formula	symmetry	case	method	result
Sr2HfS3	P63/mmc	(10-10) surface	r2SCAN+rVV10	work function Φ 2.40 eV
CdCu2SiS4	I-42m	-	r2SCAN+rVV10	formation energy from the elements -0.64 eV atom⁻¹